| Formula | Symmetry | System | Method | Remark | m$_{e}$* [mₑ] |
|---|---|---|---|---|---|
| BeZn5S4Te2 | P3m1 | - | DFT-PBEsol | - | 0.15 |
| Pb3SnTi2O9 | P4/mmm | at 1.5 GPa | DFT-r2SCAN | - | 0.75 |
| orthorhombic C$_{3}$H$_{20}$N$_{4}$S$_{10}$ | Fmm2 | - | HSE06+D3 | - | 0.98 |
| tetragonal BaCaMnO$_{4}$ | I4mm | +1.5% [001] uniaxial strain, lateral dimensions fixed | r²SCAN+rVV10 | doubtful | 0.41 |
| rhombohedral Ag$_{2}$TeI$_{6}$ | R-3 | - | optB88-vdW | doubtful | 0.99 |
| triclinic C$_{8}$H$_{16}$N$_{2}$O$_{8}$S$_{2}$ | P-1 | under uniaxial strain of -0.5% in the [001] direction | HISS | - | 3.66 |
| monoclinic In$_{2}$GaTeSe$_{2}$ | Cm | - | DFT (LDA) | - | 0.08 |
| monoclinic Cd$_{2}$HfZrN$_{4}$ | P2/m | in the Mg$_{2}$HfZrN$_{4}$ lattice | DFT-PBEsol | doubtful | 0.94 |
| triclinic C$_{22}$H$_{12}$S$_{2}$ | P1 | - | mTASK | - | 2.76 |
| monoclinic FePSe | P2$_{1}$/c | - | DFT-HSE06 | - | 2.47 |
| Sr4Ca2SnGeSe8 | C2/m | - | DFT-PBEsol | doubtful | 0.28 |
| rhombohedral K$_{3}$RbZnP$_{2}$ | R3m | - | DFT-PBEsol | - | 0.27 |